Compound  Symmetry  Case  Theory  Computed band gap [eV]
orthorhombic BrNTi2  Pmm2  biaxially strained by -0.75% in the (001) plane  PBE  0.0
trigonal CN2Nb2V  P-3m1  -  SCAN  0.0
rhombohedral N4TaZr3  R-3m  -  LDA  0.0
trigonal ordered Ga0.5Al0.5As  P3m1  same cell size and shape as GaAlP2  GLLB-SC  1.9